Calculated properties

With r2SCAN+rVV10, we obtain for a free-standing (110) film of 8 cation layers cut from polar orthorhombic (Pca21) HfO2 (polar axis c, with 1 × (O replaced by NH) on each face per 36 Å² cell) (remark: not checked against measurements; sensitive to the arrangement of H; the k-mesh can miss a band edge) an E_vac − E_VBM averaged over both surfaces of 5.54 eV, a mean electron affinity of the two faces of 1.48 eV and a computed VBM–CBM gap (counting any surface states) of 4.06 eV.
Calculations on a free-standing (110) film of 2 cation layers cut from tetragonal (P42/nmc) Hf0.5Zr0.5O2 (indexed on a 3.6 × 3.6 × 5.2 Å cell, Hf and Zr in alternate planes, with 2 H2O taken up on each face per 26 Å² cell) with r2SCAN+rVV10 (remark: the same calculation in HSE06 missed its lab check; sensitive to the arrangement of H; the k-mesh can miss a band edge) yield an ionization energy from the bulk VBM averaged over both surfaces of 5.91 eV.
Calculations on a freestanding (011)-oriented monoclinic ZrO₂ (P21/c) thin film with a thickness of 8 cation layers (with 3 NH in place of 3 O per face in a 38 Å² surface unit cell) with one-shot HSE06 on r2SCAN+rVV10 orbitals and geometries (remark: not checked against measurements; sensitive to the arrangement of H; the k-mesh can miss a band edge) yield an E_vac − E_VBM averaged over both surfaces of 5.97 eV, a mean electron affinity of the two faces of 1.25 eV and a computed VBM–CBM gap (counting any surface states) of 4.72 eV.